Computed values

At the r2SCAN level, BeMnF6 [C2] shows an energy cost of F2 loss of 3.03 eV per molecule and a mass loss as F2 in the first decomposition step of 10.7 %.